Simulation summary

compound	space group	functional	remark	E$_{surf}$ [J/m^2]
Cd$_4$In$_4$IrLi$_3$Pd$_4$ (111) surface	Fm$\bar{3}$m, No. 225	r2SCAN+rVV10	-	1.20
La$_3$LiSnTe$_3$ (31$\bar{1}$) surface	Cc, No. 9	r2SCAN+rVV10	may be polar	0.71
B$_2$Mo (11$\bar{2}$1) surface	P6$_3$/mmc, No. 194	r2SCAN	-	3.02
Ba$_2$Ca$_3$Cs$_2$H$_8$S$_2$ (001) surface	I4/mmm, No. 139	r2SCAN	-	0.32